Ta diffusing along the (10-11)[1-210] STGB of hcp Ru by r2SCAN (remark: this method missed its lab check) => energy penalty for substitutional occupancy by Ta relative to its most stable state there 0.00 eV, E(Ta_Ru + V_Ru pair) − E(most stable Ta state there) 1.94 eV
intergranular diffusion of Ta along the Σ9 (221)[1-10] symmetric tilt boundary in fcc Cu by PBEsol (remark: the same calculation in r2SCAN missed its lab check) => energy penalty for substitutional occupancy by Ta relative to its most stable state there 0.00 eV, E(Ta_Cu + V_Cu pair) − E(most stable Ta state there) 0.11 eV, energy penalty for Ta as an interstitial or interstitialcy relative to its most stable state there 0.85 eV